DFT results

At the r2SCAN+rVV10 level, Ta8As3Se (space group P4mm) shows an average volume per atom of 17.8 Å³/atom.